First-principles data

Formula & Case & Functional & Remark & Adsorption energy (negative if bound) [eV] \\
\hline
EtOH adsorbed on amorphous SiO2 with 2.1 OSiMe3 and 2.1 OH per nm² & coverage 0.69 per nm², intact & RPBE-D3//r2SCAN+rVV10 & not checked against measurements; distant slab atoms move, so it may depend on the cell's size; one small patch, and a learned potential made the glass; the surface is metastable, as it has a lower form & -0.70 \\